Calculated properties

| Compound | Functional | Result |
|---|---|---|
| Pm-3m ScPt(110) on Pnma TiSi(210) | r2SCAN+rVV10 | work of separation 2.62 J/m²; shortest distance across 2.38 Å; contact potential -0.81 eV |
| CuGaSe2 (110) (I-42d) with a ZnGeP2 (110) (I-42d) overlayer | r2SCAN+rVV10 | work of separation 1.57 J/m²; shortest distance across 2.22 Å; interface dipole 0.14 eV |
| Pt (100) (Fm-3m) with a RuO2 (110) (P4_2/mnm) overlayer | r2SCAN+rVV10 | work of separation 2.08 J/m²; shortest distance across 1.92 Å; contact potential -0.35 eV |
| Ir (100) (Fm-3m) with a Ni3Se2 (10-11) (R32) overlayer | r2SCAN+rVV10 | work of separation 3.01 J/m²; shortest distance across 2.42 Å; contact potential -1.10 eV |
| InI (010) (Cmcm) with a GeO2 (10-11) (P3_121) overlayer | r2SCAN+rVV10 | work of separation 0.63 J/m²; shortest distance across 2.11 Å; interface dipole 0.80 eV |
| GaAs (111)B (F-43m) with a GaP (111)A (F-43m) overlayer, fit 4 | r2SCAN+rVV10 | work of separation 2.66 J/m²; shortest distance across 2.39 Å; interface dipole -0.34 eV |
| AgAlSe2 (101) (I-42d) with an InGaP2 (100) (P-4m2) [zincblende (110)] overlayer | r2SCAN+rVV10 | work of separation 0.66 J/m²; shortest distance across 2.41 Å; interface dipole -0.18 eV |
| AlInN2 (100) (Pmc2_1) [wurtzite (11-20)] with a CsBr (110) (Pm-3m) overlayer | r2SCAN+rVV10 | work of separation 0.44 J/m²; shortest distance across 2.51 Å; interface dipole -1.83 eV |